Relaxed structures from a DFT study of interstitial Li at the P core of the Lomer edge dislocation in GaP (F-43m)

They can include metastable forms and reference structures, such as a clean host or a free molecule. Learned potentials proposed many of the starting structures, and made any amorphous part.

The defect in the dipole's cell (Ga280LiP280, net moment 1 μB), relaxed in r2SCAN:
561
Lattice="19.1433 -19.3605 -1.9294 19.1434 19.3605 1.9258 0 0 15.4207" pbc="T T T"
Ga 19.186 -17.296 -0.002
P 17.387 -15.854 -0.002
P 21.196 -15.916 -0.002
Ga 19.66 -11.767 -0.002
Ga 23.494 -11.805 -0.003
Ga 15.909 -11.67 -0.002
Ga 12.146 -11.509 -0.001
P 25.49 -10.458 -0.004
P 21.595 -10.385 -0.003
P 10.207 -10.258 -0.001
P 14.076 -10.263 -0.002
P 17.82 -10.337 -0.002
Ga 8.296 -6.416 -0.001
Ga 12.118 -6.416 -0.002
Ga 15.867 -6.312 -0.002
Ga 19.585 -6.223 -0.003
Ga 23.444 -6.207 -0.003
Ga 27.373 -6.144 -0.009
Ga 31.328 -6.144 -0.009
P 10.207 -5.161 -0.001
P 6.462 -5.025 -0.001
P 13.952 -5.025 -0.002
P 17.65 -4.841 -0.002
P 21.458 -4.827 -0.001
P 25.345 -4.769 0.002
P 33.356 -4.769 0.002
P 29.351 -4.717 -0.018
Ga 8.997 -1.19 -0.002
Ga 11.417 -1.19 -0.001
Ga 5.335 -0.789 -0.001
Ga 15.079 -0.789 -0.002
Ga 1.49 -0.711 -0.002
Ga 18.925 -0.711 -0.004
Ga 22.794 -0.666 -0.005
Ga 35.908 -0.666 -0.007
Ga 26.655 -0.55 -0.012
Ga 32.045 -0.55 -0.012
P 18.812 -18.64 1.927
Ga 17.595 -14.498 1.928
Ga 21.403 -14.55 1.926
P 23.41 -13.2 1.925
P 19.552 -13.133 1.926
P 15.839 -12.995 1.927
Ga 10.207 -8.966 1.926
Ga 14.066 -8.97 1.926
Ga 17.821 -8.998 1.926
Ga 21.597 -8.996 1.925
Ga 25.481 -9.028 1.925
P 8.274 -7.706 1.927
P 12.14 -7.706 1.926
P 15.944 -7.627 1.926
P 19.686 -7.591 1.926
P 23.527 -7.612 1.925
P 27.412 -7.572 1.925
Ga 10.207 -3.882 1.927
Ga 6.584 -3.718 1.927
Ga 13.831 -3.718 1.926
Ga 17.444 -3.484 1.926
Ga 21.24 -3.452 1.925
Ga 25.133 -3.364 1.925
Ga 33.567 -3.364 1.924
Ga 29.351 -3.294 1.925
P 8.454 -2.428 1.926
P 11.96 -2.428 1.927
P 4.931 -2.126 1.927
P 15.482 -2.126 1.926
P 19.253 -2.059 1.926
P 23.079 -2.026 1.926
P 35.622 -2.025 1.924
P 26.978 -1.859 1.925
P 31.722 -1.859 1.924
Li 29.349 -0.614 1.925
Ga 7.865 1.834 1.927
Ga 12.55 1.834 1.926
Ga 3.897 2.016 1.927
Ga 16.518 2.016 1.926
Ga 20.372 2.064 1.925
Ga 24.145 2.139 1.926
Ga 34.557 2.14 1.924
Ga 27.697 2.585 1.925
Ga 31.005 2.585 1.925
P 10.207 2.988 1.927
P 5.997 3.333 1.927
P 14.418 3.333 1.926
P 18.362 3.445 1.926
P 22.171 3.506 1.926
P 25.749 3.772 1.925
P 32.952 3.772 1.924
P 29.351 4.124 1.925
Ga 8.269 7.417 1.926
Ga 12.146 7.417 1.926
Ga 16.064 7.555 1.926
Ga 19.898 7.593 1.926
Ga 23.649 7.69 1.925
Ga 27.412 7.851 1.925
P 10.207 8.882 1.925
P 14.068 8.903 1.925
P 17.963 8.974 1.926
P 21.738 9.023 1.925
P 25.481 9.097 1.925
Ga 23.69 13.048 1.925
Ga 19.972 13.137 1.925
Ga 16.114 13.153 1.926
P 18.1 14.533 1.927
P 21.907 14.52 1.926
P 25.346 -4.769 3.848
P 33.356 -4.769 3.847
P 28.221 1.28 3.844
P 30.481 1.28 3.845
Ga 19.184 -17.296 3.857
P 17.387 -15.852 3.86
P 21.194 -15.916 3.854
Ga 19.66 -11.767 3.854
Ga 23.494 -11.804 3.853
Ga 15.909 -11.67 3.855
Ga 12.146 -11.508 3.855
P 25.49 -10.458 3.854
P 21.595 -10.385 3.853
P 10.207 -10.257 3.854
P 14.076 -10.263 3.854
P 17.82 -10.337 3.854
Ga 8.296 -6.416 3.855
Ga 12.118 -6.416 3.854
Ga 15.867 -6.312 3.854
Ga 19.585 -6.223 3.854
Ga 23.444 -6.207 3.853
Ga 27.373 -6.143 3.858
Ga 31.328 -6.144 3.858
P 10.207 -5.161 3.854
P 6.462 -5.025 3.855
P 13.952 -5.025 3.854
P 17.65 -4.841 3.853
P 21.458 -4.827 3.852
P 29.351 -4.718 3.868
Ga 8.997 -1.19 3.854
Ga 11.417 -1.19 3.855
Ga 5.335 -0.789 3.855
Ga 15.079 -0.789 3.854
Ga 1.49 -0.711 3.857
Ga 18.924 -0.711 3.855
Ga 22.793 -0.666 3.856
Ga 35.908 -0.666 3.855
Ga 26.656 -0.55 3.862
Ga 32.045 -0.55 3.861
P 7.432 0.518 3.855
P 12.982 0.518 3.854
P 3.533 0.67 3.856
P 16.88 0.671 3.854
P 20.746 0.72 3.855
P 24.594 0.822 3.868
P 34.107 0.822 3.866
Ga 10.207 4.454 3.854
Ga 6.155 4.716 3.855
Ga 14.259 4.716 3.854
Ga 18.155 4.81 3.854
Ga 21.963 4.862 3.856
Ga 25.656 5.093 3.855
Ga 33.046 5.093 3.854
Ga 29.351 5.367 3.854
P 8.249 5.972 3.854
P 12.165 5.972 3.854
P 16.148 6.16 3.854
P 20.006 6.227 3.854
P 23.719 6.365 3.853
P 27.417 6.569 3.854
P 31.285 6.569 3.853
Ga 10.207 10.325 3.854
Ga 14.077 10.332 3.854
Ga 17.961 10.364 3.854
Ga 21.736 10.363 3.853
Ga 25.491 10.391 3.853
P 16.031 11.748 3.854
P 23.613 11.733 3.853
P 12.146 11.789 3.854
P 19.871 11.769 3.853
Ga 18.317 15.908 3.854
Ga 22.113 15.876 3.853
P 20.304 17.301 3.853
P 18.795 -18.645 5.781
Ga 21.402 -14.55 5.782
Ga 17.595 -14.498 5.787
P 23.409 -13.2 5.781
P 19.551 -13.133 5.783
P 15.837 -12.996 5.782
Ga 10.207 -8.966 5.782
Ga 14.066 -8.97 5.782
Ga 17.821 -8.998 5.782
Ga 21.597 -8.995 5.78
Ga 25.479 -9.03 5.785
Ga 29.351 -9.033 5.781
P 8.274 -7.706 5.782
P 12.14 -7.706 5.782
P 15.944 -7.627 5.782
P 19.686 -7.591 5.782
P 23.528 -7.612 5.78
P 27.407 -7.574 5.786
Ga 10.207 -3.881 5.782
Ga 6.579 -3.717 5.782
Ga 13.835 -3.717 5.782
Ga 17.458 -3.483 5.781
Ga 21.275 -3.452 5.779
Ga 25.212 -3.373 5.776
Ga 33.49 -3.374 5.775
Ga 29.351 -3.236 5.754
P 8.452 -2.428 5.782
P 11.962 -2.428 5.782
P 4.923 -2.127 5.782
P 15.491 -2.127 5.781
P 19.275 -2.063 5.78
P 23.132 -2.03 5.779
P 35.569 -2.03 5.778
P 27.132 -1.919 5.764
P 31.569 -1.919 5.764
Ga 7.864 1.834 5.783
Ga 12.55 1.834 5.782
Ga 3.895 2.016 5.784
Ga 16.519 2.016 5.782
Ga 20.374 2.064 5.784
Ga 24.141 2.138 5.797
Ga 34.56 2.139 5.795
Ga 27.694 2.567 5.791
Ga 31.008 2.567 5.791
P 10.207 2.987 5.782
P 5.996 3.333 5.783
P 14.418 3.333 5.782
P 18.363 3.444 5.782
P 22.17 3.508 5.788
P 25.751 3.766 5.78
P 32.95 3.767 5.78
P 29.351 4.105 5.773
Ga 8.269 7.417 5.783
Ga 12.146 7.417 5.782
Ga 16.064 7.555 5.782
Ga 19.898 7.593 5.782
Ga 23.649 7.69 5.782
Ga 27.412 7.852 5.781
P 10.207 8.882 5.783
P 14.068 8.903 5.783
P 17.963 8.974 5.782
P 21.738 9.023 5.781
P 25.481 9.097 5.781
Ga 23.691 13.048 5.781
Ga 19.972 13.137 5.782
Ga 16.114 13.153 5.782
P 18.1 14.534 5.78
P 21.907 14.519 5.781
Ga 19.175 -17.3 7.708
P 17.372 -15.865 7.708
P 21.188 -15.919 7.708
Ga 19.661 -11.765 7.709
Ga 23.493 -11.805 7.71
Ga 15.907 -11.671 7.709
Ga 12.143 -11.513 7.709
P 25.49 -10.459 7.711
P 21.596 -10.384 7.708
P 10.207 -10.258 7.709
P 14.074 -10.265 7.709
P 17.819 -10.338 7.709
Ga 8.296 -6.415 7.71
Ga 12.118 -6.415 7.709
Ga 15.869 -6.311 7.709
Ga 19.589 -6.221 7.708
Ga 23.447 -6.207 7.707
Ga 27.377 -6.124 7.704
Ga 31.324 -6.125 7.704
P 10.207 -5.16 7.709
P 6.461 -5.025 7.71
P 13.953 -5.025 7.709
P 17.654 -4.84 7.708
P 21.464 -4.826 7.708
P 25.351 -4.769 7.706
P 33.35 -4.769 7.706
P 29.351 -4.649 7.701
Ga 8.997 -1.189 7.709
Ga 11.417 -1.189 7.71
Ga 5.329 -0.79 7.71
Ga 15.085 -0.79 7.709
Ga 1.476 -0.713 7.71
Ga 18.938 -0.713 7.709
Ga 22.822 -0.669 7.708
Ga 35.88 -0.669 7.707
Ga 26.769 -0.582 7.703
Ga 31.932 -0.582 7.703
P 7.428 0.516 7.71
P 12.985 0.516 7.709
P 3.525 0.668 7.71
P 16.889 0.668 7.708
P 20.762 0.715 7.708
P 24.646 0.789 7.708
P 34.056 0.789 7.706
P 28.23 1.283 7.709
P 30.472 1.283 7.709
Ga 10.207 4.453 7.71
Ga 6.154 4.716 7.711
Ga 14.26 4.716 7.71
Ga 18.156 4.81 7.71
Ga 21.963 4.862 7.714
Ga 25.658 5.09 7.709
Ga 33.043 5.09 7.708
Ga 29.351 5.356 7.705
P 8.248 5.972 7.71
P 12.166 5.972 7.71
P 16.149 6.16 7.71
P 20.007 6.228 7.711
P 23.72 6.364 7.709
P 27.42 6.565 7.707
P 31.282 6.565 7.706
Ga 14.079 10.329 7.714
Ga 17.961 10.365 7.709
Ga 21.737 10.363 7.709
Ga 25.492 10.39 7.709
P 16.03 11.749 7.709
P 23.614 11.733 7.709
P 12.151 11.786 7.716
P 19.872 11.769 7.709
Ga 18.283 15.908 7.708
Ga 22.099 15.877 7.708
P 20.282 17.298 7.708
P 18.795 -18.645 9.636
Ga 21.401 -14.552 9.634
Ga 17.594 -14.498 9.63
P 23.407 -13.203 9.635
P 19.551 -13.133 9.633
P 15.837 -12.997 9.636
Ga 10.207 -8.966 9.636
Ga 14.066 -8.969 9.635
Ga 17.822 -8.997 9.636
Ga 21.599 -8.995 9.636
Ga 25.484 -9.023 9.635
Ga 29.351 -9.03 9.635
P 8.273 -7.706 9.637
P 12.14 -7.706 9.636
P 15.945 -7.627 9.636
P 19.688 -7.59 9.636
P 23.529 -7.61 9.635
P 27.417 -7.559 9.635
Ga 10.207 -3.881 9.637
Ga 6.578 -3.716 9.637
Ga 13.836 -3.716 9.637
Ga 17.461 -3.483 9.636
Ga 21.28 -3.452 9.636
Ga 25.218 -3.373 9.635
Ga 33.484 -3.373 9.635
Ga 29.351 -3.225 9.635
P 8.451 -2.428 9.637
P 11.962 -2.428 9.637
P 4.921 -2.128 9.638
P 15.493 -2.127 9.636
P 19.279 -2.063 9.636
P 23.138 -2.032 9.636
P 35.563 -2.031 9.634
P 27.145 -1.927 9.635
P 31.556 -1.927 9.635
Ga 7.862 1.833 9.637
Ga 12.553 1.833 9.636
Ga 3.89 2.014 9.638
Ga 16.524 2.014 9.636
Ga 20.383 2.06 9.636
Ga 24.166 2.119 9.636
Ga 34.535 2.12 9.634
Ga 27.698 2.568 9.635
Ga 31.003 2.568 9.635
P 10.207 2.986 9.637
P 5.993 3.331 9.637
P 14.421 3.331 9.636
P 18.369 3.441 9.636
P 22.186 3.495 9.636
P 25.756 3.766 9.635
P 32.945 3.767 9.635
P 29.351 4.112 9.635
Ga 8.269 7.417 9.638
Ga 12.145 7.417 9.638
Ga 16.065 7.555 9.639
Ga 19.896 7.596 9.636
Ga 23.651 7.689 9.636
Ga 27.415 7.848 9.635
P 10.207 8.883 9.638
P 14.068 8.901 9.641
P 17.962 8.976 9.637
P 21.739 9.023 9.636
P 25.484 9.095 9.636
Ga 23.688 13.05 9.636
Ga 19.969 13.139 9.636
Ga 16.111 13.153 9.636
P 18.093 14.534 9.636
P 21.904 14.52 9.636
Ga 19.183 -17.297 11.56
P 17.387 -15.852 11.557
P 21.194 -15.917 11.562
Ga 19.66 -11.768 11.562
Ga 23.493 -11.806 11.56
Ga 15.909 -11.67 11.562
Ga 12.146 -11.509 11.563
P 25.489 -10.46 11.559
P 21.595 -10.386 11.562
P 10.207 -10.257 11.564
P 14.076 -10.263 11.563
P 17.82 -10.338 11.563
Ga 8.296 -6.415 11.565
Ga 12.118 -6.415 11.564
Ga 15.869 -6.311 11.564
Ga 19.589 -6.221 11.563
Ga 23.447 -6.207 11.564
Ga 27.377 -6.125 11.566
Ga 31.324 -6.125 11.566
P 10.207 -5.16 11.564
P 6.461 -5.025 11.564
P 13.953 -5.025 11.564
P 17.653 -4.84 11.563
P 21.464 -4.826 11.564
P 25.351 -4.769 11.565
P 33.35 -4.769 11.564
P 29.351 -4.649 11.569
Ga 8.997 -1.189 11.564
Ga 11.417 -1.189 11.564
Ga 5.329 -0.79 11.565
Ga 15.085 -0.79 11.564
Ga 1.476 -0.713 11.565
Ga 18.938 -0.713 11.563
Ga 22.821 -0.669 11.563
Ga 35.88 -0.669 11.562
Ga 26.769 -0.582 11.567
Ga 31.932 -0.582 11.567
P 7.428 0.516 11.565
P 12.985 0.516 11.564
P 3.525 0.668 11.565
P 16.889 0.668 11.563
P 20.762 0.715 11.563
P 24.646 0.789 11.564
P 34.056 0.789 11.562
P 28.23 1.283 11.561
P 30.472 1.283 11.561
Ga 10.207 4.452 11.564
Ga 6.154 4.715 11.564
Ga 14.26 4.715 11.563
Ga 18.157 4.808 11.563
Ga 21.963 4.862 11.558
Ga 25.658 5.09 11.562
Ga 33.043 5.09 11.561
Ga 29.351 5.356 11.565
P 8.249 5.97 11.564
P 12.165 5.97 11.564
P 16.151 6.157 11.564
P 20.007 6.227 11.561
P 23.721 6.363 11.563
P 27.42 6.565 11.564
P 31.281 6.565 11.564
Ga 14.074 10.338 11.564
Ga 17.959 10.365 11.564
Ga 21.735 10.364 11.563
Ga 25.491 10.391 11.562
P 23.613 11.734 11.563
P 12.141 11.802 11.564
P 16.028 11.75 11.564
P 19.87 11.77 11.564
Ga 18.278 15.909 11.564
Ga 22.097 15.877 11.564
P 20.278 17.297 11.564
P 18.812 -18.64 13.49
Ga 17.595 -14.498 13.489
Ga 21.403 -14.55 13.49
P 23.41 -13.2 13.49
P 19.552 -13.133 13.49
P 15.839 -12.995 13.491
Ga 10.207 -8.966 13.492
Ga 14.066 -8.97 13.491
Ga 17.821 -8.998 13.491
Ga 21.597 -8.996 13.49
Ga 25.479 -9.031 13.485
Ga 29.351 -9.033 13.489
P 8.274 -7.706 13.492
P 12.14 -7.706 13.491
P 15.944 -7.627 13.491
P 19.686 -7.592 13.49
P 23.527 -7.612 13.49
P 27.407 -7.574 13.484
Ga 10.207 -3.881 13.492
Ga 6.579 -3.717 13.492
Ga 13.835 -3.717 13.492
Ga 17.458 -3.483 13.491
Ga 21.275 -3.453 13.492
Ga 25.212 -3.373 13.495
Ga 33.49 -3.374 13.494
Ga 29.351 -3.236 13.516
P 8.452 -2.428 13.492
P 11.962 -2.428 13.492
P 4.923 -2.127 13.493
P 15.491 -2.127 13.492
P 19.275 -2.063 13.492
P 23.131 -2.031 13.492
P 35.569 -2.03 13.491
P 27.132 -1.919 13.506
P 31.569 -1.919 13.505
Ga 7.864 1.833 13.492
Ga 12.55 1.833 13.491
Ga 3.895 2.015 13.492
Ga 16.519 2.015 13.49
Ga 20.375 2.063 13.488
Ga 24.141 2.138 13.474
Ga 34.56 2.139 13.473
Ga 27.694 2.567 13.479
Ga 31.008 2.567 13.479
P 10.207 2.986 13.492
P 5.996 3.332 13.492
P 14.419 3.332 13.491
P 18.364 3.443 13.491
P 22.17 3.508 13.484
P 25.751 3.766 13.49
P 32.95 3.767 13.49
P 29.351 4.105 13.497
Ga 8.269 7.417 13.491
Ga 12.145 7.417 13.491
Ga 16.065 7.554 13.489
Ga 19.898 7.593 13.49
Ga 23.649 7.69 13.489
Ga 27.412 7.852 13.489
P 10.207 8.883 13.49
P 14.068 8.901 13.488
P 17.963 8.974 13.491
P 21.738 9.023 13.49
P 25.481 9.097 13.49
Ga 23.689 13.049 13.49
Ga 19.969 13.139 13.491
Ga 16.111 13.153 13.493
P 18.093 14.534 13.492
P 21.904 14.52 13.491
P 7.432 0.518 15.42
P 12.982 0.518 15.419
P 3.533 0.67 15.42
P 16.881 0.67 15.418
P 20.746 0.72 15.417
P 24.594 0.822 15.404
P 34.107 0.822 15.403
P 28.221 1.28 15.426
P 30.481 1.28 15.425
Ga 10.207 4.454 15.419
Ga 6.155 4.716 15.419
Ga 14.259 4.716 15.419
Ga 18.155 4.81 15.418
Ga 21.963 4.862 15.416
Ga 25.655 5.093 15.416
Ga 33.046 5.093 15.415
Ga 29.351 5.367 15.416
P 8.249 5.972 15.419
P 12.165 5.972 15.419
P 16.148 6.16 15.418
P 20.006 6.227 15.418
P 23.719 6.365 15.418
P 27.417 6.569 15.417
P 31.285 6.569 15.416
Ga 14.079 10.329 15.414
Ga 17.961 10.364 15.419
Ga 21.737 10.363 15.418
Ga 25.491 10.39 15.418
P 16.031 11.748 15.419
P 23.613 11.733 15.418
P 12.151 11.786 15.413
P 19.871 11.769 15.418
Ga 18.283 15.908 15.42
Ga 22.099 15.877 15.419
P 20.282 17.298 15.419
